Simulation summary

rVV10 gives cubic AuSnBi (No. 216) an isotropic aggregate V_P of 2.691 km s⁻¹, an aggregate shear-wave velocity V_S of 0.987 km s⁻¹ and a θ_D from elastic constants of 108.9 K.
SCAN0 predicts that tetragonal K2CAs2 (No. 139) has a calculated band-gap energy of 2.69 eV.
DFT-r2SCAN gives orthorhombic Pb5Sn2Se7 (No. 71) (Immm ordering, 48% unlike pairs) a cell volume per atom of 28.9 Å³ per atom.
MS-B86bl predicts that tetragonal Sc4LiAg3 (No. 123) has a cell volume per atom of 20.5 Å³ per atom.
BLYP predicts that tetragonal ZrVNi2Si4 (No. 99) has a DOS within ~0.2 eV of E_F of 0.704 states/eV per atom, a spin polarization near the Fermi level of 0.60 % and a maximum local spin moment of 0.187 Bohr magnetons.
PET-OMat-S (machine-learned potential) gives monoclinic SrCaFeN2 (No. 12) (uniaxial [100] strain of -1.5%) a cell volume per atom of 17.4 Å³ per atom.
DFT-r2SCAN predicts that tetragonal Tl2ZnSnSe4 (No. 121) has a cell volume per atom of 27.5 Å³ per atom.
BLYP predicts that IrN2 (P21/c) has a calculated band-gap energy of 0.36 eV.
DFT-HSE06 gives hexagonal La5ZnPb3 (No. 193) (-1.6% equibiaxial strain in (0001)) a calculated band-gap energy of 0.00 eV.
DFT-PBEsol gives rhombohedral NaIn2TiCl6 (No. 148) a density ρ of 3.343 g cm⁻³, an avg. NN distance r_NN of 2.584 angstrom, a unit-cell parameter a of 7.319 angstrom, a c of 16.48 angstrom and an average distance from the Na site to its 6 nearest neighbors of 2.761 angstrom.
DD-PBE0 predicts that orthorhombic CsRbLi2Br4 (No. 44) (sheared by +2.4% between the [100] and [010] axes) has a calculated band-gap energy of 6.94 eV.
DFT-HSE06 predicts that orthorhombic InGaSTe (No. 46) has a calculated lowest direct band-gap energy E_dir of 0.859 eV.
PBEsol+DMFT predicts that tetragonal VOF (No. 92) has a calculated band-gap energy of 1.80 eV.
PET-OMAD-S (machine-learned potential) gives orthorhombic Cd4SSeTe2 (No. 65) a Voigt–Reuss–Hill shear modulus of 26.01 GPa, an E_VRH of 68.58 GPa, a Poisson's ratio from the Hill-averaged bulk and shear moduli of 0.318, an isotropic aggregate V_P of 3.733 km s⁻¹, an aggregate shear-wave velocity V_S of 1.927 km s⁻¹ and a θ_D from elastic constants of 222.1 K.
TM predicts that V2NbCu3 (P4/mmm) has a formation enthalpy of 0.14 eV/atom.
DFT-PBEsol predicts that orthorhombic CsRbCu4As2 (No. 25) has a density ρ of 5.518 g cm⁻³, an avg. NN distance r_NN of 2.639 angstrom, a unit-cell parameter a of 4.228 angstrom, a unit-cell parameter b of 6.690 angstrom, a c of 6.623 angstrom and an average distance from the Cu site to its 6 nearest neighbors of 2.456 angstrom.